NbTl3Sn in R-3m; r²SCAN; rigidity modulus 40 GPa; Young's modulus E 99 GPa